orthorhombic Mg₂TaO₃ [Immm, No. 71], with the lattice vectors of Mg₂VO₃ by DFT (r2SCAN) -> mean distance to the closest neighbouring atom 2.034 Å, mean distance d_avg of the 6 nearest atoms from the Ta site 2.211 Å
stannite-type Cu₂CdGeTe₄, sheared by +1.5% between the [110] and [001] axes by DFT (r2SCAN) -> mean distance to the closest neighbouring atom 2.611 Å, minimum first-shell distance around Cd 2.838 Å, longest Cd–neighbour distance in the first coordination sphere 2.844 Å
orthorhombic ScTe₂ [Immm, No. 71], under uniaxial strain of +1.5% in the [010] direction, other dimensions fixed by DFT (r2SCAN) -> mean distance to the closest neighbouring atom 2.923 Å, minimum first-shell distance around Sc 2.891 Å, longest Sc–neighbour distance in the first coordination sphere 3.229 Å
Ta4V5 [P-3m1], on the lattice of Ta4Nb5 by DFT-PBEsol -> mean distance to the closest neighbouring atom 2.769 Å, mean distance d_avg of the 8 nearest atoms from the V site 2.826 Å
rhombohedral LaLuAsBi [R3m, No. 160], with the lattice vectors of LaLuSbBi by DFT (r2SCAN) -> mean distance to the closest neighbouring atom 3.113 Å, mean distance d_avg of the 6 nearest atoms from the As site 3.107 Å
trigonal Hf₉Cd₃CN₂ [P-3m1, No. 164], with the lattice vectors of Ti₉Cd₃CN₂ by DFT (r2SCAN) -> mean distance to the closest neighbouring atom 2.264 Å, mean distance d_avg of the 2 nearest atoms from the Hf site 2.092 Å
tetragonal CoPdSi [P4/nmm, No. 129], with the lattice vectors of PdPtSi by DFT (r2SCAN) -> mean distance to the closest neighbouring atom 2.432 Å, mean distance d_avg of the 4 nearest atoms from the Co site 2.344 Å
BaLu2PdO5 [P4/mbm], on the lattice of BaLa2PdO5 by hybrid DFT (HSE06) -> mean distance to the closest neighbouring atom 2.248 Å, mean distance d_avg of the 8 nearest atoms from the Lu site 2.502 Å
rhombohedral TaHf₂C₂ [R-3m, No. 166], with the lattice vectors of TaV₂C₂ by DFT (r2SCAN) -> mean distance to the closest neighbouring atom 2.116 Å, mean distance d_avg of the 3 nearest atoms from the Hf site 2.114 Å
tetragonal Li₂MgCdSb₂ [P-4m2, No. 115], with the lattice vectors of Li₂MgCdBi₂ by DFT-PBEsol -> mean distance to the closest neighbouring atom 2.932 Å, mean distance d_avg of the 8 nearest atoms from the Sb site 2.934 Å
monoclinic Ca₂CoNi₃ [C2/m, No. 12], with the lattice vectors of Ca₂CoPt₃ by DFT-PBEsol -> mean distance to the closest neighbouring atom 2.715 Å, mean distance d_avg of the 12 nearest atoms from the Ni site 2.871 Å
cubic ScAlBr₆ [Fm-3m, No. 225], with the lattice vectors of ScGaBr₆ by hybrid DFT (HSE06) -> mean distance to the closest neighbouring atom 2.532 Å, mean distance d_avg of the 6 nearest atoms from the Al site 2.513 Å
rhombohedral Cd₇HgS₇Se [R3m, No. 160], under uniaxial strain of +2% in the [0001] direction, other dimensions fixed by DFT (r2SCAN) -> mean distance to the closest neighbouring atom 2.576 Å, minimum first-shell distance around Se 2.658 Å, longest Se–neighbour distance in the first coordination sphere 2.681 Å
trigonal KMnVF₆ [P312, No. 149], (0001) plane strained biaxially by -3%, remaining dimensions unchanged by hybrid DFT (HSE06) -> mean distance to the closest neighbouring atom 2.030 Å, minimum first-shell distance around F 1.937 Å, longest F–neighbour distance in the first coordination sphere 2.103 Å
triclinic CaTiSiGeO₇ [P1, No. 1], with the lattice vectors of CaZrSiGeO₇ by hybrid DFT (HSE06) -> mean distance to the closest neighbouring atom 1.777 Å, mean distance d_avg of the 6 nearest atoms from the Ti site 2.026 Å
orthorhombic TaTiMn [Imma, No. 74], with the lattice vectors of TaVMn by DFT-PBEsol -> mean distance to the closest neighbouring atom 2.546 Å, mean distance d_avg of the 6 nearest atoms from the Ti site 2.437 Å
rhombohedral Bi₂Ga₂Se₃Te₃ [R3m, No. 160], with the lattice vectors of Bi₂Sb₂Se₃Te₃ by r²SCAN+rVV10 -> mean distance to the closest neighbouring atom 2.869 Å, mean distance d_avg of the 6 nearest atoms from the Ga site 2.863 Å
orthorhombic Ga₃As₂Sb [Immm, No. 71], with the lattice vectors of In₃As₂Sb by DFT (r2SCAN) -> mean distance to the closest neighbouring atom 2.735 Å, mean distance d_avg of the 6 nearest atoms from the Ga site 2.923 Å
TiVN2 [C2/m], +1.5% uniaxial strain along [001], other dimensions held by DFT (r2SCAN) -> mean distance to the closest neighbouring atom 2.031 Å, minimum first-shell distance around Ti 2.028 Å, longest Ti–neighbour distance in the first coordination sphere 2.174 Å
rhombohedral CdPb₄S₄Se [R3m, No. 160], under uniaxial strain of +2.25% in the [11-20] direction, other dimensions fixed by DFT (r2SCAN) -> mean distance to the closest neighbouring atom 2.906 Å, minimum first-shell distance around Pb 2.945 Å, longest Pb–neighbour distance in the first coordination sphere 3.104 Å
wurtzite-stannite CZGeS, under uniaxial strain of +1.6% in the [010] direction, other dimensions fixed by DFT (r2SCAN) -> mean distance to the closest neighbouring atom 2.274 Å, minimum first-shell distance around Cu 2.287 Å, longest Cu–neighbour distance in the first coordination sphere 2.319 Å
rhombohedral In₄AlP₄Sb [R3m, No. 160], under uniaxial strain of +1% in the [0001] direction, other dimensions fixed by DFT (r2SCAN) -> mean distance to the closest neighbouring atom 2.540 Å, minimum first-shell distance around P 2.371 Å, longest P–neighbour distance in the first coordination sphere 2.574 Å
monoclinic GeSbTe₃ [P2₁/m, No. 11], sheared by +2.25% between the [010] and [100] axes by r²SCAN+rVV10 -> mean distance to the closest neighbouring atom 2.874 Å, minimum first-shell distance around Ge 2.762 Å, longest Ge–neighbour distance in the first coordination sphere 3.154 Å
orthorhombic Ba₃SSe₂ [Immm, No. 71], sheared by +1.5% between the [001] and [100] axes by hybrid DFT (HSE06) -> mean distance to the closest neighbouring atom 3.230 Å, minimum first-shell distance around Se 3.262 Å, longest Se–neighbour distance in the first coordination sphere 3.346 Å